Simulation summary

* Zr7N8 in P-1: r2SCAN meta-GGA enthalpy of formation -1.89 eV per atom